Computed values

compound & symmetry & case & theory & remark & result \\
\hline
monoclinic BaAg$_{2}$SnS$_{2}$Se$_{2}$ & C2 & P dopant on a Se site ($\mathrm{P_{Se}}$), 1 out of 8 & HSE06 & doubtful: it includes the strain energy of another functional's geometry & substitution energy E$_{sub}$ 2.03 eV \\
monoclinic PtCu$_{5}$ & Cm & neutral vacant Cu site ($\mathrm{Va_{Cu}}$) (site 3 of 5), copper-rich, 36 atoms/cell & PET-OMat-S (machine-learned potential) & - & ΔE$_{f}$ 1.10 eV \\
monoclinic NbW$_{2}$S$_{3}$Te$_{3}$ & Cm & 2D sheet, N = 2 layers & r²SCAN+rVV10 & - & mean nearest-neighbor separation 2.507 angstrom; vertical distance between the top and bottom atoms 10.67 angstrom; average interlayer spacing 6.824 angstrom \\
cubic Sc$_{6}$In$_{2}$N & Fm$\bar{3}$m & (111) surface, thickness t = 20.6 Å & r2SCAN & - & surface energy γ 1.28 J m-2 \\
orthorhombic Ba$_{3}$Sr$_{4}$O$_{7}$ & Immm & S dopant on an O site ($\mathrm{S_{O}}$) (site 4 of 4), 1 out of 14 & r²SCAN+D3(BJ) & - & substitution energy E$_{sub}$ 1.71 eV \\
monoclinic Mg$_{3}$La$_{4}$Co$_{2}$ & P2/m & neutral vacant La site ($\mathrm{Va_{La}}$) (15-fold site), 36-atom simulation cell, with respect to the elemental phases & HSE06 & doubtful: it includes the strain energy of another functional's geometry & ΔE$_{f}$ 2.41 eV \\
ScGe2 & C2/c & neutral Ge vacancy (site 2 of 3), 48-atom cell & HSE06 & - & electronic density of states near the Fermi level (within about 0.4 eV) 0.351 states/eV per atom \\
rhombohedral HfV$_{3}$C$_{4}$ & R$\bar{3}$m & neutral Hf antisite on the vanadium site ($\mathrm{Hf_{V}}$) (site 1 of 2), 32-atom simulation cell, with respect to the elemental phases & PBEsol & - & ΔE$_{f}$ -0.24 eV \\
Cd3S2Te & P63mc & (10-10) surface, 7.4 Å film & r²SCAN-L & - & electron affinity χ 4.06 eV \\
CaIrGa4 & Pmma & - & HISS & - & calculated bandgap energy 0.00 eV \\
monoclinic Ga$_{2}$Al$_{4}$AsSb$_{5}$ & C2 & neutral vacant Sb site ($\mathrm{Va_{Sb}}$) (site 1 of 5), 36-site supercell & mBEEF & doubtful: the moment doesn't fit the electron count, so bands are partly filled on this k-mesh & total spin moment m$_{s}$ of the cell 0.833 Bohr magnetons; maximum local spin moment 0.060 Bohr magnetons \\
MgZn7O8 & C2/m & neutral O vacancy (site 2 of 4), 48-atom cell & HISS & - & calculated maximum gap around the Fermi energy 2.464 eV; calculated highest occupied to lowest unoccupied eigenvalue gap 2.464 eV \\
ErAu2Sn & I4/mmm & - & PET-OMat-S (machine-learned potential) & - & volume per atom 21.5 Å3/atom \\
rhombohedral SrAg$_{3}$Se$_{3}$ & R$\bar{3}$ & Bi dopant on an Ag site ($\mathrm{Bi_{Ag}}$), 1 out of 12 & PET-OMat-S (machine-learned potential) & - & substitution energy E$_{sub}$ -0.81 eV \\
orthorhombic RbAu$_{2}$AsS$_{4}$ & I222 & (010) surface, thickness t = 11.8 Å & HSE06 & - & calculated bandgap energy 2.70 eV \\
rhombohedral Mg$_{2}$Sc$_{2}$Pt$_{3}$ & R$\bar{3}$m & (10$\bar{1}$1) surface, thickness t = 11.6 Å & PBEsol & - & electronic density of states near the Fermi level (within about 0.2 eV) 0.519 states/eV per atom \\